Computed values

At the r2SCAN+rVV10 level, the (10$\bar{4}$) surface of Ba$_2$GeTe$_2$Se$_2$ [P2$_1$/m, no. 11] (Ba$_{0.5}$Te$_{0.5}$ (out of Ba$_2$GeTe$_2$Se$_2$) termination above a half-occupied layer of Ba$_2$GeTe$_2$Se$_2$, Ba$_{1.5}$GeTe$_{1.5}$Se$_2$ (out of Ba$_2$GeTe$_2$Se$_2$) and Ba$_2$GeTe$_2$Se$_2$, from the bulk band edges) shows an electron affinity of 2.44 eV.